First-principles data

the reaction CH3CH* → CH3C* + H* on Hf/N-terminated HfN(100) by harmonic transition-state theory on RPBE//rev-vdW-DF2 -> decadic logarithm of the forward rate coefficient in s⁻¹ at 200 °C -3.7, decadic logarithm of the forward rate coefficient in s⁻¹ at 300 °C -0.8, decadic logarithm of the forward rate coefficient in s⁻¹ at 400 °C 1.2, log10 of the reverse rate coefficient in s⁻¹ per surface site at 300 °C, for unit coverages of the reacting species 4.6
gas-phase dissociation Cr(CO)5(CNMe)⁺ → Cr(CO)5 + CNMe⁺, CNMe: methyl isocyanide by ωB97M-V//ωB97X-D3(BJ) (remark: not checked against measurements; far from the other functionals; the double hybrid and the other functionals disagree) -> E_diss at 0 K 6.32 eV
diamond-cubic Ge [Fd-3m], interstitial Ti, at the measured lattice, charge +2, spin 1, about C3v symmetry, nucleus: Ge with 4 Ge at 2.43 to 2.52 Å and 1 Ti at 2.61 Å, 2.61 Å from the atom with the most spin by r2SCAN on HSE06 geometries (remark: a mean over unlike nuclei or directions; the isotropic part lacks core polarization) -> a_iso(⁷³Ge) 1.79 MHz, ⁷³Ge anisotropic hf coupling A_aniso (A∥ = A_iso + 2A_aniso) 0.48 MHz
HfSiO4 [I41/amd], B on Si's site next to a vacancy of O, charge 0, spin 1/2, about Cs symmetry, nucleus: Hf with 7 O at 2.10 to 2.26 Å, with the most spin by HSE -> integrated spin magnetization in the atom's Voronoi volume 0.330 electrons, s-projected spin magnetization within the atom's PAW sphere 0.006 electrons, Np↑ − Np↓ in the atom's PAW sphere 0.009 electrons, integrated d spin density inside the atomic PAW sphere 0.163 electrons
clean (0001) surface of ruthenium, surface Ru atom (bonded to 9 Ru, and to C of the adsorbate; 0.2 Å above the adsorbate-free surface's top heavy atom; one of 2 alike) beside the adsorbed product of the step W(CO)6 → W(CO)5* + CO*, adsorbate coverage of 0.99 per nm² by r2SCAN+rVV10 (remark: the product may have lower forms) -> minimum Ru–Ru bond length 2.70 angstrom, longest Ru-Ru bond distance 2.76 angstrom, length of the Ru-C bond to the adsorbed species 2.05 angstrom
gaseous CoCp(CNMe), name: (cyclopentadienyl)(methyl isocyanide)cobalt by G0W0@ωB97X-D3(BJ)//ωB97X-D3(BJ) (remark: not checked against measurements) -> IE of occupied level 7, numbered from the top with degenerate levels merged 8.0 eV, IE of occupied level 8, numbered from the top with degenerate levels merged 8.2 eV, IE of occupied level 9, numbered from the top with degenerate levels merged 8.2 eV, IE of occupied level 10, numbered from the top with degenerate levels merged 9.3 eV, IE of occupied level 11, numbered from the top with degenerate levels merged 9.6 eV, IE of occupied level 12, numbered from the top with degenerate levels merged 12.3 eV
H–N bond scission in adsorbed NH to give adatoms on Rh(211) precovered with NH at 9.4 nm⁻², cell cross-section 1.07 nm^2 by harmonic transition-state theory on r2SCAN+rVV10//rev-vdW-DF2 (remark: the same calculation in rev-vdW-DF2 missed its lab check on clean surfaces' barriers; the slab's lower magnetic state isn't used) -> decadic logarithm of the forward rate coefficient in s⁻¹ at 200 °C 6.8, decadic logarithm of the forward rate coefficient in s⁻¹ at 300 °C 7.9, decadic logarithm of the forward rate coefficient in s⁻¹ at 400 °C 8.6
bilayer of GaSe-type Ga2SSe (S-Ga-Ga-Se from the bottom) on ZrS2 sliding from AbC AbbA to AbC BccB stacking, stacking order: bottom → top, anions: uppercase, in-plane lattices: strained to match by optB86b-vdW (remark: not checked against measurements) -> in-plane lattice constant 3.669 angstrom, Δ(V_vac,top − V_vac,bottom) -11.6 mV, switchable 2D polarisation (half the magnitude of the change in vertical dipole per unit area) 0.051 pC/m
OH-terminated a-Al2O3, reconstructed, then dosed with HF at 3.6 nm⁻², recoil ejection of AlF from the surface, Al at z_top − 3.63 Å (z_top = highest atom), AlF kicked as one unit along the outward normal with its shared ligands, bonded to the surface via 5 Al-O and 1 F-Al, A = 1.11 nm², T = 0 K, 24.94 eV recoil, single trajectory by r2SCAN molecular dynamics (remark: a learned potential made the glass) -> ΔE_pot(t = 52.89 fs) 13.60 eV, ΔE_pot(t = 68.97 fs) 15.52 eV, ΔE_pot(t = 90.73 fs) 16.77 eV, ΔE_pot(t = 127.37 fs) 16.35 eV
aqueous Sn(OH)3-OSn(OH)3 + HF + H3O⁺ reaction (Sn–O cleavage, SnO2 cluster model), microsolvated by 3 additional H2O, c(preassociated etchant) = 1 mol/L, entering ligand first adds to the metal center by r2SCAN-D4/SMD//B3LYP-D4 (remark: this method missed its lab check; includes the metal's uptake of water; the metal may hold too few waters; forms with a further bridge, which can be much lower, were left out) -> G_rel of the reactant complex (RC) at 25 °C, with the infinitely separated reactants set to zero -123.3 kJ mol⁻¹, ΔG_TS1 vs. isolated reactants (Sn–F bond making plus 2 H transfers, T = 25 °C) -83.8 kJ mol⁻¹, Gibbs free energy change from the separated reactants to the product complex at 25 °C -137.0 kJ mol⁻¹
cubic GaAs, defect pair of a nitrogen-on-arsenic substitution and an oxygen-on-arsenic substitution (NAs–OAs), charge 0, spin 1/2, about Cs symmetry, nucleus: As with 4 Ga at 2.45 to 2.48 Å, 5.65 Å from the atom with the most spin by PBEsol on HSE06 geometries (remark: this charge is never the stable one; the isotropic part lacks core polarization; in a test radical the isotropic part was over 25% off the all-electron value) -> ⁷⁵As isotropic hfcc 30.0 MHz, axial component T of the As-75 hyperfine tensor (A∥ = a_iso + 2T) 5.94 MHz
dissociation of adsorbed Al(CH3CH(CH2)CH3)2(Cp) into Al(CH3CH(CH2)CH3)(Cp) and CH3CH(CH2)CH3, both adsorbed, on Al-terminated NiAl(100) by harmonic transition-state theory on optB88-vdW//rev-vdW-DF2 (remark: the same calculation in rev-vdW-DF2 missed its lab check on barriers) -> log10 of the fraction of gas-phase collisions with the surface that lead to reaction at 300 °C 0.0
amorphous ZrSiO4, reaction Si-O + H2 → Si-H + H-O of one molecule with one Si-O bond, at one 1.59 Å bond picked for a low transition state, with the attacked Si bonded to 4 O, and the leaving O to 1 Si and 1 Zr at an angle of 126° to the bond, with the molecule beside it, before it reacts by r2SCAN+rVV10 (remark: a learned potential made the glass) -> d(Si–O) between the attacked and leaving atoms 1.59 angstrom, Si–H distance (attacked atom to the molecule's attacking atom) 5.12 angstrom, distance between the attacking H of the molecule and the transferred H 0.75 angstrom, O(leaving)–H(transferred) distance 3.10 angstrom
4H-SiC, ruthenium-on-carbon substitution (RuC), 4H phase, carbon k position, uncharged by HSE (remark: from a small supercell, whose images affect the defect strongly; rough, as it relaxed to another structure than r2SCAN's; that move may be an artifact of one k-point) -> Ru–Si interatomic distance (3 closest Si neighbours) 2.19 angstrom, harmonic ruthenium–silicon stretch constant for the 3 closest silicon atoms 15.6 eV/Å², 4th shortest Ru–Si interatomic distance 2.21 angstrom, Ru–Si stretching force constant for the 4th nearest Si atom 13.9 eV/Å²
α-quartz SiO2 [P3221], Ge on Si's site next to interstitial Cu, in its lowest form at each charge by HSE (remark: the supercell may bias an open shell's anisotropy; not checked against measurements) -> ΔEf (q = +2, EF = E_VBM) at a hydrostatic volume change ΔV/V0 = -1.5% 6 meV, ΔEf (q = +2, EF = E_VBM) at a hydrostatic volume change ΔV/V0 = +1.5% 6 meV, ΔE_form (-2% biaxial strain, (001) plane, q = +2, EF at VBM) 70 meV, ΔE_form (+2% biaxial strain, (001) plane, q = +2, EF at VBM) -8 meV, E_form(ε = -1%) − E_form(ε = 0), uniaxial σ ∥ [100], q = +2, EF = EV, lowest-energy orientation -10 meV, E_form(ε = +1%) − E_form(ε = 0), uniaxial σ ∥ [100], q = +2, EF = EV, lowest-energy orientation -16 meV
bilayer of PtSSe (Se-Pt-S from the bottom) on H-MoTe2 in AbA BaC stacking, stacking order: bottom → top, anions: uppercase, in-plane lattices: strained to match by LDA (remark: not checked against measurements) -> interlayer separation measured between the facing planes of atoms 3.124 angstrom, electrostatic potential of the top vacuum region relative to the bottom one -823.3 mV, interlayer shear mode (SM) frequency for rigid layers 17.8 cm-1, interlayer breathing mode of rigid layers 28.3 cm-1
Ti→P substitution at the coincident-site-lattice interface of C54 TiSi2(001) and TiN(111) with N termination, substituting on the most open Ti site, one solute atom per 1.38 nm², matched at 7:19 surface cells, rotated by 4.2°, TiN strained by -3.1% and -3.6%, with a the shortest axis and c the longest by r²SCAN (remark: not checked against measurements; an idealized interface, with no sites tried inside the TiN; the solute relaxes over 1 Å off that site) -> energy of the segregated solute minus that of the solute on a substitutional site in bulk TiSi2 -1.33 eV
2H-WS2:I (P63/mmc, 6.25% S-site substitution, [I] = 2.3×10²¹ cm⁻³), bulk layered material, ordered neutral dopants, lattice constants fixed at pristine r2SCAN+rVV10 values, SOC neglected by r2SCAN on r2SCAN+rVV10 geometries (remark: not checked against measurements) -> electron–dopant scattering potential (rms matrix element × cell volume) for states 1.14 Å⁻¹ apart and 0.01 eV from the band edge 51 eV Å³
monoclinic HfO2, defect pair of a carbon-on-oxygen substitution and a silicon-on-hafnium substitution (CO–SiHf), 4-fold Hf-coordinated O site, mean distance 2.20 Å, total magnetic moment 0 μB for q = 0 and 1 μB for q = -1 by HSE (remark: it has rearranged away from the named sites; one charge is never the lowest (negative U); a lower electronic state was found; such energies were too low in their lab check) -> vertical optical transition energy for electron ionization at q = -1 4.44 eV
bare GaAs(110) surface, reaction PH3(g) → PH2* + H* (dissociative adsorption; PH2 goes to the Ga atom and H to the N atom) at two bonded surface atoms (bare Ga and bare N), periodic surface cell, 1.35 nm² by r2SCAN+rVV10 -> ΔZPE‡ (transition state minus adsorbed state) -0.09 eV, zero-point vibrational contribution to the energy of the activated complex, relative to the separated reactants -0.02 eV, zero-point vibrational contribution to ΔE_ads in the pre-reaction state 0.08 eV, difference in zero-point energy between the product and the separated reactants (product minus reactants) 0.13 eV
amorphous indium gallium zinc oxide with an atomic ratio of In:Ga:Zn = 1:3:2, O atom (neighbours Ga at 1.89 Å (which has 5 O), Zn at 1.99 Å (4 O), Zn at 1.99 Å (4 O), Zn at 2.00 Å (4 O)), defect-free quenched configuration #8, spectral broadening 1 eV, measured ZnO peak used as the energy calibration standard by LAK with a full core hole on r2SCAN geometries (remark: such values missed their lab check; a learned potential made the glass) -> O K-edge XANES onset energy at σ = 0.25 Mb 532.56 eV, center of mass of the O K-edge XAS spectrum between 528 and 548 eV 538.82 eV, oxygen K-edge absorption peak energy (1st of 2 peaks) 535.8 eV, energy position of oxygen K-edge XANES peak 2 of 2 538.7 eV
bare Si0.5Ge0.5(100), with buckled dimers (p(2×2)), etch step SF4(g) → F (on 1 Si) + SF3 (on 1 Ge) (SF4 breaking its S-F bond), 1.22 nm² cell by r2SCAN+rVV10 (remark: one random arrangement of the alloy) -> outward dipole moment of the cell with the products adsorbed, relative to the unreacted surface -0.29 e Å
ZrS2 [P-3m1, #164], 1T, shear along [-1100] on (0001), with the other stress components fully relaxed by r2SCAN+rVV10 (remark: the indices depend on the axes' setting, which may be turned 180° about c from the usual one) -> d(Zr–S) of the most stretched bond at shear strain γ = 0% 2.566 angstrom, d(Zr–S) of the most stretched bond at shear strain γ = 1.4% 2.566 angstrom, d(Zr–S) of the most stretched bond at shear strain γ = 3.5% 2.566 angstrom, d(Zr–S) of the most stretched bond at shear strain γ = 7% 2.567 angstrom, d(Zr–S) of the most stretched bond at shear strain γ = 10.5% 2.567 angstrom, d(Zr–S) of the most stretched bond at shear strain γ = 12.2% 2.567 angstrom
amorphous Si4O5N2, reaction Si-N + H2 → Si-H + H-N of one molecule with one Si-N bond, mean over 3 typical bonds by r2SCAN on r2SCAN+rVV10 geometries (remark: barely checked against measurements; a learned potential made the glass; probably about 0.2 eV too low, to judge by coupled cluster on molecules; at some sites the attacked bond doesn't fully break; at some sites a higher saddle may lie on the way) -> transition state energy ETS (referenced to the free gas and pristine glass) 2.75 eV, activation energy relative to the molecule's lowest-energy state next to the bond 2.71 eV
amorphous In-Zn-O with In:Zn = 5:1, In atom (bonded to 5 O; 2.90 Å from the defect) at interstitial H (charge -1; as a hydroxyl; nearest metals Zn at 2.5 Å, In at 2.6 Å, In at 2.9 Å, In at 2.9 Å and In at 3.0 Å) by LAK on r2SCAN geometries (remark: such values missed their lab check, which had only other elements; a learned potential made the glass; it may ionize in a larger cell; metals trap two of the electrons, and in HSE06 such forms are almost never as stable as charge +1) -> C_Q (e²qQ/h) of ¹¹⁵In 125 MHz
Ti2AlN [P63/mmc, #194], oxygen hopping between interstitial positions by r2SCAN+rVV10 on rescaled r2SCAN geometries (remark: not checked against measurements) -> migration barrier for 3D diffusion without ZPE correction 5.65 eV, energy barrier to diffusion in 3D with zero-point vibrational energy from r2SCAN 5.64 eV
pristine C54 TiSi2(001), F atom (bonded to Ti; one of 2 alike) of intact adsorbed TiF4, adsorbate coverage of 0.64 per nm² by PBEsol ΔSCF on r2SCAN+rVV10 geometries (remark: not checked against measurements; the thin slab distorts; the surface is metastable, as it has a lower form) -> F 1s binding energy shift relative to F bonded to Ti in gas-phase TiF4 (work function of the adsorbate-free surface added) -4.96 eV
dimerized Si(100) (2×1) with a monolayer of F, one on each dimer atom, C atom (in C4H10Al; bonded to 2 H, C and Al; one of 2 alike) of reacted AlEt3 (split into C4H10AlF (with F from the slab, on F) and C2H5 (on Si)), adsorbate coverage of 0.85 per nm² by PBEsol ΔSCF on r2SCAN+rVV10 geometries (remark: its lab check passed, but had no case like this; other products may be lower) -> BE(C 1s) relative to E_vac of the surface prior to adsorption (single-line experimental calibration) 289.01 eV
In2O3 (Ia-3) with Mo on 3.12% of the In sites (9.5×10²⁰ cm⁻³), periodic array of neutral dopants, site beside 6 O, at the undoped r2SCAN lattice, site symmetry -3, no spin-orbit coupling by LAK on r2SCAN geometries (remark: the same calculation in HSE06 missed its lab check; another form is close in energy, and other methods may prefer it; dopant states pin the Fermi level, so the carrier count is an estimate) -> EF relative to the VB edge 2.357 eV, energy upshift ΔE of the fundamental absorption edge 0.436 eV
amorphous In-Zn oxide (In:Zn = 1:3), O atom (neighbours Zn at 1.89 Å (which has 3 O), Zn at 1.95 Å (4 O), Zn at 1.97 Å (5 O), In at 2.14 Å (5 O); 2.17 Å from the defect) at an O vacancy (charge 0; the missing O was bonded to 1 In and 3 Zn; nearest metals In at 1.7 Å, Zn at 1.8 Å, Zn at 2.1 Å, Zn at 2.5 Å and In at 3.3 Å), 1 eV broadening, energy scale calibrated to ZnO's measured peak by r2SCAN with half a core hole (remark: not checked against measurements; a learned potential made the glass; it may ionize in a larger cell) -> cross section at the 1st of 3 maxima in the O K-edge NEXAFS spectrum 0.93 Mb, cross section at the 2nd of 3 maxima in the O K-edge NEXAFS 0.76 Mb, maximum cross-section of the 3rd of 3 peaks in the O K-edge absorption spectrum 0.84 Mb
hydroxyl-covered monoclinic ZrO2(001) with a bridging OH density of 7.5 × 10¹⁴ cm⁻², N atom (in C6H16HfN2; bonded to 2 C and Hf, and to Zr of the surface) of the adsorbed product of the step O-H* + O-Hf(NEtMe)3* → (O)2Hf(NEtMe)2* + HNEtMe (earlier: Hf(NEtMe)4 binds at O-H and loses NEtMe as HNEtMe), adsorbate coverage of 0.93 per nm² by HSE06 ΔSCF on r2SCAN+rVV10 geometries (remark: not checked against measurements; the product may have lower forms) -> XPS chemical shift of N 1s referenced to N bonded to 2 C and one Hf in TEMAHf vapor -0.01 eV
cleavage of SiCl4* into SiCl3* + Cl* on a CoSi2(111) slab terminated by Si and pre-covered by 6.3 CH2CHCH2 per nm², cell cross-section 1.12 nm^2 by RPBE//rev-vdW-DF2 (remark: the surface itself rearranges; the barrier may be too high, as the path starts above the reactants' lowest state; the layer rearranges into a higher form than its reference, and a lower one may exist; the search may have missed a lower arrangement of the layer; the barrier may be too low, as DFT didn't follow the whole path; the reactant is unbound in this method, so this means little) -> activation energy from the adsorbed reactant 3.12 eV